DFT results

compound  case  method  remark  ΔE_seg, most stable site, referenced to the like site in bulk NiAl (negative for binding) [eV]
Ru substituting for Al at the Σ5 (310)[001] symmetric tilt grain boundary in CsCl-type NiAl  1.29 solute atoms per nm²  r²SCAN  not checked against measurements  -0.65